Within r2SCAN, a silicon dopant on an indium site in hexagonal indium(III) nitride (in the q = +1 charge state) is found to have a Si self-force constant along the softest principal axis of 23.9 eV/Å², an on-site force constant of Si along the intermediate principal axis of 23.9 eV/Å² and an on-site spring constant k_max of silicon in the direction of greatest stiffness of 24.1 eV/Å².